compound; symmetry; theory; ρ_calc [g cm⁻³]; energy relative to the most stable decomposition products [meV per atom]
Bi3CuO5; P21/m; r2SCAN+U+rVV10; 8.39; 103